First-principles data

Q: What does r2SCAN+U give for NiZnP2O7 (#2)?
A: The rms displacement of P along the a axis at 298 K is 0.061 Å, the P rms displacement from equilibrium along b, ⟨u_b²⟩^(1/2), at 298 K is 0.060 Å, the rms displacement of P along c at 298 K is 0.068 Å, the rms displacement of O along the a axis at 298 K is 0.082 Å, the O rms displacement from equilibrium along b, ⟨u_b²⟩^(1/2), at 298 K is 0.078 Å and the rms displacement of O along c at 298 K is 0.088 Å.

Q: What does r²SCAN give for Zr3NiO (zirconium nickel oxide) (#63)?
A: The rms displacement of Zr along the a axis at 298 K is 0.066 Å, the Zr rms displacement from equilibrium along b, ⟨u_b²⟩^(1/2), at 298 K is 0.072 Å, the rms displacement of Zr along c at 298 K is 0.068 Å, the rms displacement of Ni along the a axis at 298 K is 0.114 Å, the Ni rms displacement from equilibrium along b, ⟨u_b²⟩^(1/2), at 298 K is 0.078 Å and the rms displacement of Ni along c at 298 K is 0.083 Å.

Q: What does r²SCAN give for intermetallic CaPtGa2 (#63)?
A: The rms displacement of Ga along the a axis at 298 K is 0.090 Å, the Ga rms displacement from equilibrium along b, ⟨u_b²⟩^(1/2), at 298 K is 0.118 Å and the rms displacement of Ga along c at 298 K is 0.085 Å.

Task: estimate the r²SCAN result for BaTaSbO6 (P-31c).
Answer: rms displacement of O along c at 298 K 0.103 Å and square root of the mean-square displacement (MSD) of O along an axis normal to c at 298 K 0.099 Å

Q: What does r²SCAN give for Sr6Ge5N2 (#59)?
A: The rms displacement of N along the a axis at 298 K is 0.108 Å, the N rms displacement from equilibrium along b, ⟨u_b²⟩^(1/2), at 298 K is 0.091 Å and the rms displacement of N along c at 298 K is 0.107 Å.

Task: estimate the r2SCAN+U result for Sr2WMoO6 (P21/c).
Answer: rms displacement of Mo along the a axis at 298 K 0.053 Å, Mo rms displacement from equilibrium along b, ⟨u_b²⟩^(1/2), at 298 K 0.053 Å, rms displacement of Mo along c at 298 K 0.052 Å, rms displacement of O along the a axis at 298 K 0.085 Å, O rms displacement from equilibrium along b, ⟨u_b²⟩^(1/2), at 298 K 0.090 Å and rms displacement of O along c at 298 K 0.086 Å

Task: estimate the r2SCAN+U result for CrSnVO6 (chromium tin vanadium oxide) (#102).
Answer: rms displacement of Cr along c at 298 K 0.052 Å, square root of the mean-square displacement (MSD) of Cr along an axis normal to c at 298 K 0.059 Å, rms displacement of Sn along c at 298 K 0.052 Å, square root of the mean-square displacement (MSD) of Sn along an axis normal to c at 298 K 0.065 Å, rms displacement of V along c at 298 K 0.058 Å and square root of the mean-square displacement (MSD) of V along an axis normal to c at 298 K 0.069 Å

Task: estimate the r2SCAN+rVV10 result for Rb6CaI8 (R-3).
Answer: rms displacement of Rb along c at 298 K 0.184 Å, square root of the mean-square displacement (MSD) of Rb along an axis normal to c at 298 K 0.192 Å, rms displacement of Ca along c at 298 K 0.160 Å, square root of the mean-square displacement (MSD) of Ca along an axis normal to c at 298 K 0.160 Å, rms displacement of I along c at 298 K 0.191 Å and square root of the mean-square displacement (MSD) of I along an axis normal to c at 298 K 0.179 Å

Task: estimate the r²SCAN result for Pb2SrO2Se (#11).
Answer: rms displacement of O along the a axis at 298 K 0.125 Å, O rms displacement from equilibrium along b, ⟨u_b²⟩^(1/2), at 298 K 0.095 Å, rms displacement of O along c at 298 K 0.122 Å, rms displacement of Se along the a axis at 298 K 0.130 Å, Se rms displacement from equilibrium along b, ⟨u_b²⟩^(1/2), at 298 K 0.173 Å and rms displacement of Se along c at 298 K 0.162 Å

Task: estimate the r²SCAN result for LiYb2Cl5 (C2/c).
Answer: rms displacement of Cl along the a axis at 298 K 0.123 Å, Cl rms displacement from equilibrium along b, ⟨u_b²⟩^(1/2), at 298 K 0.126 Å and rms displacement of Cl along c at 298 K 0.119 Å

Q: What does r²SCAN give for Ba2SrCaO4 (barium strontium calcium oxide) (#10)?
A: The rms displacement of Ba along the a axis at 298 K is 0.088 Å, the Ba rms displacement from equilibrium along b, ⟨u_b²⟩^(1/2), at 298 K is 0.088 Å, the rms displacement of Ba along c at 298 K is 0.094 Å, the rms displacement of Sr along the a axis at 298 K is 0.084 Å, the Sr rms displacement from equilibrium along b, ⟨u_b²⟩^(1/2), at 298 K is 0.081 Å and the rms displacement of Sr along c at 298 K is 0.078 Å.

Q: What does r²SCAN give for Na2TiOS2 (P21/c)?
A: The rms displacement of Na along the a axis at 298 K is 0.150 Å, the Na rms displacement from equilibrium along b, ⟨u_b²⟩^(1/2), at 298 K is 0.147 Å, the rms displacement of Na along c at 298 K is 0.134 Å, the rms displacement of Ti along the a axis at 298 K is 0.104 Å, the Ti rms displacement from equilibrium along b, ⟨u_b²⟩^(1/2), at 298 K is 0.097 Å and the rms displacement of Ti along c at 298 K is 0.089 Å.

Q: What does r²SCAN give for grandidierite MgAl3SiO9B?
A: The rms displacement of Mg along the a axis at 298 K is 0.068 Å, the Mg rms displacement from equilibrium along b, ⟨u_b²⟩^(1/2), at 298 K is 0.067 Å, the rms displacement of Mg along c at 298 K is 0.073 Å, the rms displacement of Al along the a axis at 298 K is 0.065 Å, the Al rms displacement from equilibrium along b, ⟨u_b²⟩^(1/2), at 298 K is 0.056 Å and the rms displacement of Al along c at 298 K is 0.056 Å.

Q: What does r²SCAN give for ZrHfGe2O8 (#119)?
A: The rms displacement of O along c at 298 K is 0.067 Å and the square root of the mean-square displacement (MSD) of O along an axis normal to c at 298 K is 0.085 Å.

Q: What does r²SCAN give for PtInF6 (platinum indium fluoride) (#2)?
A: The rms displacement of Pt along the a axis at 298 K is 0.093 Å, the Pt rms displacement from equilibrium along b, ⟨u_b²⟩^(1/2), at 298 K is 0.096 Å, the rms displacement of Pt along c at 298 K is 0.099 Å, the rms displacement of In along the a axis at 298 K is 0.100 Å, the In rms displacement from equilibrium along b, ⟨u_b²⟩^(1/2), at 298 K is 0.105 Å and the rms displacement of In along c at 298 K is 0.106 Å.

Q: What does r2SCAN+U give for K2NiO2 (I4/mmm)?
A: The rms displacement of K along c at 298 K is 0.130 Å, the square root of the mean-square displacement (MSD) of K along an axis normal to c at 298 K is 0.130 Å, the rms displacement of Ni along c at 298 K is 0.112 Å, the square root of the mean-square displacement (MSD) of Ni along an axis normal to c at 298 K is 0.124 Å, the rms displacement of O along c at 298 K is 0.115 Å and the square root of the mean-square displacement (MSD) of O along an axis normal to c at 298 K is 0.143 Å.

Task: estimate the r²SCAN result for LiAlB14 (lithium aluminum boride) (#74).
Answer: rms displacement of Li along the a axis at 298 K 0.307 Å, Li rms displacement from equilibrium along b, ⟨u_b²⟩^(1/2), at 298 K 0.187 Å, rms displacement of Li along c at 298 K 0.133 Å, rms displacement of Al along the a axis at 298 K 0.071 Å, Al rms displacement from equilibrium along b, ⟨u_b²⟩^(1/2), at 298 K 0.063 Å and rms displacement of Al along c at 298 K 0.105 Å

Task: estimate the r2SCAN+U result for Mn2AsO5H (#58).
Answer: rms displacement of Mn along the a axis at 298 K 0.104 Å, Mn rms displacement from equilibrium along b, ⟨u_b²⟩^(1/2), at 298 K 0.091 Å, rms displacement of Mn along c at 298 K 0.089 Å, rms displacement of H along the a axis at 298 K 0.136 Å, H rms displacement from equilibrium along b, ⟨u_b²⟩^(1/2), at 298 K 0.167 Å and rms displacement of H along c at 298 K 0.211 Å

Q: What does r²SCAN give for RbErO2 (rubidium erbium oxide) (#166)?
A: The rms displacement of Rb along c at 298 K is 0.099 Å, the square root of the mean-square displacement (MSD) of Rb along an axis normal to c at 298 K is 0.104 Å, the rms displacement of Er along c at 298 K is 0.073 Å, the square root of the mean-square displacement (MSD) of Er along an axis normal to c at 298 K is 0.061 Å, the rms displacement of O along c at 298 K is 0.082 Å and the square root of the mean-square displacement (MSD) of O along an axis normal to c at 298 K is 0.077 Å.

Q: What does r2SCAN+U give for FeMnSbO6 (#102)?
A: The rms displacement of Mn along c at 298 K is 0.048 Å, the square root of the mean-square displacement (MSD) of Mn along an axis normal to c at 298 K is 0.052 Å, the rms displacement of Fe along c at 298 K is 0.053 Å, the square root of the mean-square displacement (MSD) of Fe along an axis normal to c at 298 K is 0.064 Å, the rms displacement of Sb along c at 298 K is 0.046 Å and the square root of the mean-square displacement (MSD) of Sb along an axis normal to c at 298 K is 0.051 Å.

Q: What does r²SCAN give for monoclinic Cr3Se4 (#12)?
A: The rms displacement of Cr along the a axis at 298 K is 0.085 Å, the Cr rms displacement from equilibrium along b, ⟨u_b²⟩^(1/2), at 298 K is 0.086 Å, the rms displacement of Cr along c at 298 K is 0.084 Å, the rms displacement of Se along the a axis at 298 K is 0.088 Å, the Se rms displacement from equilibrium along b, ⟨u_b²⟩^(1/2), at 298 K is 0.083 Å and the rms displacement of Se along c at 298 K is 0.082 Å.

Task: estimate the r²SCAN result for Sr7CaPt2O12 (strontium calcium platinum oxide) (#155).
Answer: rms displacement of O along c at 298 K 0.078 Å and square root of the mean-square displacement (MSD) of O along an axis normal to c at 298 K 0.086 Å

Q: What does r²SCAN give for Ca3Al2N4 (Pnna)?
A: The rms displacement of Ca along the a axis at 298 K is 0.079 Å, the Ca rms displacement from equilibrium along b, ⟨u_b²⟩^(1/2), at 298 K is 0.097 Å, the rms displacement of Ca along c at 298 K is 0.088 Å, the rms displacement of Al along the a axis at 298 K is 0.066 Å, the Al rms displacement from equilibrium along b, ⟨u_b²⟩^(1/2), at 298 K is 0.061 Å and the rms displacement of Al along c at 298 K is 0.073 Å.

Task: estimate the r²SCAN result for ThGeO4 (I41/amd).
Answer: rms displacement of Th along c at 298 K 0.057 Å, square root of the mean-square displacement (MSD) of Th along an axis normal to c at 298 K 0.065 Å, rms displacement of Ge along c at 298 K 0.053 Å, square root of the mean-square displacement (MSD) of Ge along an axis normal to c at 298 K 0.069 Å, rms displacement of O along c at 298 K 0.076 Å and square root of the mean-square displacement (MSD) of O along an axis normal to c at 298 K 0.098 Å

Q: What does r²SCAN give for Bi2SmO4I (#123)?
A: The rms displacement of I along c at 298 K is 0.131 Å and the square root of the mean-square displacement (MSD) of I along an axis normal to c at 298 K is 0.111 Å.

Task: estimate the r²SCAN result for Ba5Tm8Zn4O21 (barium thulium zinc oxide) (#87).
Answer: rms displacement of Ba along c at 298 K 0.077 Å, square root of the mean-square displacement (MSD) of Ba along an axis normal to c at 298 K 0.081 Å, rms displacement of Tm along c at 298 K 0.062 Å, square root of the mean-square displacement (MSD) of Tm along an axis normal to c at 298 K 0.061 Å, rms displacement of Zn along c at 298 K 0.072 Å and square root of the mean-square displacement (MSD) of Zn along an axis normal to c at 298 K 0.071 Å

Q: What does r²SCAN give for BiScO4 (bismuth scandium oxide) (#65)?
A: The rms displacement of O along the a axis at 298 K is 0.088 Å, the O rms displacement from equilibrium along b, ⟨u_b²⟩^(1/2), at 298 K is 0.089 Å and the rms displacement of O along c at 298 K is 0.071 Å.

Task: estimate the r²SCAN result for ErCu2Ge2 (erbium copper germanide) (#139).
Answer: rms displacement of Er along c at 298 K 0.094 Å, square root of the mean-square displacement (MSD) of Er along an axis normal to c at 298 K 0.076 Å, rms displacement of Cu along c at 298 K 0.095 Å, square root of the mean-square displacement (MSD) of Cu along an axis normal to c at 298 K 0.098 Å, rms displacement of Ge along c at 298 K 0.078 Å and square root of the mean-square displacement (MSD) of Ge along an axis normal to c at 298 K 0.086 Å

Task: estimate the r2SCAN+rVV10 result for Sr3Ba3As4P2 (#189).
Answer: rms displacement of Ba along c at 298 K 0.099 Å, square root of the mean-square displacement (MSD) of Ba along an axis normal to c at 298 K 0.101 Å, rms displacement of Sr along c at 298 K 0.105 Å, square root of the mean-square displacement (MSD) of Sr along an axis normal to c at 298 K 0.101 Å, rms displacement of As along c at 298 K 0.099 Å and square root of the mean-square displacement (MSD) of As along an axis normal to c at 298 K 0.111 Å

Task: estimate the r2SCAN+rVV10 result for AlC4N2H4Br3 (#15).
Answer: rms displacement of Al along the a axis at 298 K 0.131 Å, Al rms displacement from equilibrium along b, ⟨u_b²⟩^(1/2), at 298 K 0.143 Å, rms displacement of Al along c at 298 K 0.136 Å, rms displacement of C along the a axis at 298 K 0.176 Å, C rms displacement from equilibrium along b, ⟨u_b²⟩^(1/2), at 298 K 0.174 Å and rms displacement of C along c at 298 K 0.158 Å

Q: What does r²SCAN give for Na5InS4 (P21/m)?
A: The rms displacement of S along the a axis at 298 K is 0.134 Å, the S rms displacement from equilibrium along b, ⟨u_b²⟩^(1/2), at 298 K is 0.129 Å and the rms displacement of S along c at 298 K is 0.131 Å.

Q: What does r²SCAN give for dibarium germanate (#62)?
A: The rms displacement of Ba along the a axis at 298 K is 0.129 Å, the Ba rms displacement from equilibrium along b, ⟨u_b²⟩^(1/2), at 298 K is 0.105 Å, the rms displacement of Ba along c at 298 K is 0.110 Å, the rms displacement of Ge along the a axis at 298 K is 0.095 Å, the Ge rms displacement from equilibrium along b, ⟨u_b²⟩^(1/2), at 298 K is 0.090 Å and the rms displacement of Ge along c at 298 K is 0.077 Å.